Computed values

We ran rev-vdW-DF2 on W in place of one Ti atom 4.5 Å below the Si-terminated C49-TiSi2(021) surface (axes a < c < b) (remark: the real surface would probably be partly covered by its own adatoms) and found that its height of W above the clean surface's top atoms is -4.45 Å, its displacement of W from the lattice site is 0.05 Å, its distance from W to the nearest Si is 2.59 Å, its Bader charge of W is 0.18 e and its largest displacement of a host atom is 0.05 Å.